compound & space group & system & theory & theoretical energy band gap [eV] \\
\hline
Ag7Cu2 & P-1 & (100) surface, 9.6 Å film & HSE & 0.0 \\
D0a TiCu$_{3}$(100) & - & 6.4 Å film & HSE & 0.0 \\